We ran ωB97M-V//ωB97X-D3(BJ) on the gas-phase dissociative electron attachment e⁻ + Ru(NMe2) → Ru + NMe2⁻ (remark: not checked against measurements; an atom's spin-orbit lowering may be too small) and found that its thermochemical threshold energy at 0 K is 1.86 eV.